DFT results

Al₂Pt₅Sc (space group I4/mmm, tetragonal)
functional: DFT (r2SCAN)
g(EF): 0.18 per eV per atom

Ga₉Co₂Y₃ (space group Immm, orthorhombic)
functional: DFT (r2SCAN)
g(EF): 0.19 per eV per atom

Co₇CuCa₄Sr₄O₂₄ (space group Cm, monoclinic)
functional: r2SCAN+U
g(EF): 0.17 per eV per atom

BaCe2Se3 (space group P-3m1)
functional: r2SCAN+rVV10
g(EF): 0.64 per eV per atom

SnCdSbAs (space group I2₁2₁2₁, orthorhombic)
functional: r2SCAN+rVV10
g(EF): 0.002 per eV per atom

Ti3SnB (space group Pm-3m)
functional: DFT (r2SCAN)
g(EF): 0.64 per eV per atom

Ba2Mg3InGe4 (space group P-4m2)
functional: DFT (r2SCAN)
g(EF): 0.15 per eV per atom

Al₃Ni₂MgLa₂ (space group Cm, monoclinic)
functional: DFT (r2SCAN)
g(EF): 0.77 per eV per atom

Sc3Pd12Zn (space group P4/mmm)
functional: DFT (r2SCAN)
g(EF): 0.71 per eV per atom

CuMg₃Y₃Ge₂ (space group P6̄2m, hexagonal)
functional: DFT (r2SCAN)
g(EF): 0.20 per eV per atom

AlHf₃O (space group Cmcm, orthorhombic)
functional: DFT (r2SCAN)
g(EF): 0.47 per eV per atom

Zn₃Au₂Pt₂ (space group C2/m, monoclinic)
functional: DFT (r2SCAN)
g(EF): 0.25 per eV per atom

Ag (space group R-3m)
functional: DFT (r2SCAN)
g(EF): 0.27 per eV per atom

Sc2Co3Al (space group P63/mmc)
functional: DFT (r2SCAN)
g(EF): 0.71 per eV per atom

Ni2HfGa (space group P63/mmc)
functional: DFT (r2SCAN)
g(EF): 0.56 per eV per atom

Zn₃Ba₅ (space group P4/mmm, tetragonal)
functional: r2SCAN+rVV10
g(EF): 1.03 per eV per atom